Computed values

Formula; Symmetry; System; Method; Remark; Result
gas-phase reaction TiF4 + CH3OH → Ti(CH3O)F3 + HF; -; -; ωB97X-D3(BJ); -; "Ti-O distance (new bond in the first product) 1.73 Å; Ti-O Mayer bond order (new bond in the first product) 1.05; Hirshfeld charge on the Ti in the first product 0.78 e; H-F distance (new bond in the second product) 0.93 Å; H-F Mayer bond order (new bond in the second product) 0.97"
TS3 structure on the Ti–O cleavage pathway of Ti(OH)3-OTi(OH)3 (a molecular model of TiO2) reacting with NH3 in water; -; "3 further explicit waters, etchant at 1 mol/L, a path on which the metal first binds the new group; at this point: Ti-O breaks"; B3LYP-D4/C-PCM; -; "Ti-O distance (bond to the leaving group) 2.958 Å; magnitude of the imaginary frequency 52 cm-1"
the first intermediate in the aqueous cleavage of the Ti-O bond of Ti(OH)3-OSi(OH)3 (a cluster model of a silicate of Ti) by HF2⁻; -; "3 further explicit waters, etchant at 1 mol/L, a path on which the metal first binds the new group; at this point: with the bond whole and a new group other than water on the metal"; B3LYP-D4/C-PCM; -; "Ti-O distance (bond to the leaving group) 1.874 Å; Ti-F distance (new bond) 1.872 Å; angle between the new bond and the bond to the leaving group 96 degrees"
1st intermediate of aq. Ti-O cleavage by HCl (Ti(OH)3-OTi(OH)3, cluster model for TiO2); -; "3 further explicit waters, etchant at 1 mol/L, its parts already together, a path on which the metal first binds the new group; at this point: with the bond whole and a new group other than water on the metal"; B3LYP-D4/C-PCM; -; "Ti-O distance (bond to the leaving group) 1.827 Å; Ti-Cl distance (new bond) 2.423 Å; angle between the new bond and the bond to the leaving group 159 degrees"
gaseous TiOBr⁻; -; triplet, anion of: bromooxotitanium; ωB97X-D3(BJ); -; "Ti-O distance 1.643 Å; Ti-Br distance 2.540 Å; Br-Ti-O angle 128 degrees"
the gas-phase protolysis TiBr4 + CH3CH(CH3)OH → Ti(CH3CH(CH3)O)Br3 + HBr; -; -; ωB97X-D3(BJ); -; "Ti-O distance (new bond in the first product) 1.71 Å; Ti-O Mayer bond order (new bond in the first product) 1.23; Hirshfeld charge on the Ti in the first product 0.39 e; H-Br distance (new bond in the second product) 1.42 Å; H-Br Mayer bond order (new bond in the second product) 0.99"
fourth transition state in the aqueous cleavage of the Ti-O bond of Ti(OH)3-OTi(OH)3 (a cluster model of TiO2) by HF2⁻; -; "3 further explicit waters, etchant at 1 mol/L, a path on which the metal first binds the new group; at this point: Ti-O breaks"; B3LYP-D4/C-PCM; -; "Ti-O distance (bond to the leaving group) 3.321 Å; magnitude of the imaginary frequency 65 cm-1"
2nd intermediate of Ti-O scission in TiO2 wet etching (etchant H3PO4, water solvent, cluster model TiF3-OTi(OH)3); -; "3 further explicit waters, etchant at 1 mol/L, a path on which the metal first binds the new group; at this point: with the bond whole and a new group other than water on the metal"; B3LYP-D4/C-PCM; -; Ti-O distance (bond to the leaving group) 2.095 Å
gas-phase reaction TiI4 + H2O2 → Ti(OOH)I3 + HI; -; -; ωB97X-D3(BJ); -; "Ti-O distance (new bond in the first product) 1.83 Å; Ti-O Mayer bond order (new bond in the first product) 1.39; Hirshfeld charge on the Ti in the first product 0.27 e; H-I distance (new bond in the second product) 1.61 Å; H-I Mayer bond order (new bond in the second product) 0.99"
Al2Cu; #140; Ti-O pair (Ti on Al's site and interstitial O), theta-phase crystal structure, 96 atomic sites per supercell; r2SCAN; -; Ti-O distance (in the most stable configuration found) 3.68 Å
first intermediate in the aqueous cleavage of the Ti-O bond of Ti(OH)2F-OTi(OH)3 (a cluster model of TiO2) by F⁻; -; "3 further explicit waters, etchant at 1 mol/L, a path on which the metal first binds the new group; at this point: with the bond whole and a new group other than water on the metal"; B3LYP-D4/C-PCM; -; Ti-O distance (bond to the leaving group) 1.907 Å
first-formed intermediate in the aqueous reaction of HF2⁻ with the TiO2 model cluster TiF3-OTi(OH)3 that breaks the titanium–oxygen bond; -; "3 further explicit waters, etchant at 1 mol/L, a path on which the metal first binds the new group; at this point: with the bond whole and a new group other than water on the metal"; B3LYP-D4/C-PCM; -; Ti-O distance (bond to the leaving group) 1.760 Å
second transition state in the aqueous cleavage of the Ti-O bond of Ti(OH)3-OTi(OH)3 (a cluster model of TiO2) by HO2⁻ (keeping its O-O bond); -; "3 further explicit waters, etchant at 1 mol/L, a path on which the metal first binds the new group; at this point: H transfer"; B3LYP-D4/C-PCM; -; "Ti-O distance (bond to the leaving group) 1.837 Å; magnitude of the imaginary frequency 805 cm-1"
gaseous TiOI2⁺; -; doublet, rearranged, cation of: diiodooxotitanium; ωB97X-D3(BJ); -; "Ti-O distance 1.552 Å; shortest Ti-I distance 2.588 Å"
gaseous Ti(OtBu); -; name: (tert-butoxo)titanium; ωB97X-D3(BJ); a ground state's spin is unsure; Ti-O distance 1.751 Å
third intermediate in the aqueous cleavage of the Ti-O bond of Ti(OH)3-OTi(OH)3 (a cluster model of TiO2) by two HF; -; "3 further explicit waters, etchant at 1 mol/L, its parts already together, a path on which the metal first binds the new group; at this point: with the bond whole and a new group other than water on the metal"; B3LYP-D4/C-PCM; -; Ti-O distance (bond to the leaving group) 1.779 Å
second intermediate in the aqueous cleavage of the Ti-O bond of Ti(OH)3-OTi(OH)3 (a cluster model of TiO2) by HO2⁻ (keeping its O-O bond); -; "3 further explicit waters, etchant at 1 mol/L, a path on which the metal first binds the new group; at this point: with the bond whole and a new group other than water on the metal"; B3LYP-D4/C-PCM; -; Ti-O distance (bond to the leaving group) 1.764 Å
protonolysis reaction TiF4 + CH3CH(CH3)OH → Ti(CH3CH(CH3)O)F3 + HF in the gas phase; -; -; ωB97X-D3(BJ); -; "Ti-O distance (new bond in the first product) 1.74 Å; Ti-O Mayer bond order (new bond in the first product) 1.10; Hirshfeld charge on the Ti in the first product 0.75 e; H-F distance (new bond in the second product) 0.93 Å; H-F Mayer bond order (new bond in the second product) 0.97"
1st intermediate of aq. Ti-O cleavage by HF (Ti(OH)3-OTi(OH)3, cluster model for TiO2); -; "3 further explicit waters, etchant at 1 mol/L, a path on which the metal first binds the new group; at this point: with the bond whole and a new group other than water on the metal"; B3LYP-D4/C-PCM; -; "Ti-O distance (bond to the leaving group) 1.827 Å; Ti-F distance (new bond) 1.836 Å; angle between the new bond and the bond to the leaving group 124 degrees"
gaseous Ti(OSiMe3)4; -; -; PBE0-D3(BJ); -; "Ti-O distance (centre to ligand) 1.794 Å; intrinsic atomic orbital charge on the central Ti 1.55 e; Bader charge on the central Ti 2.36 e"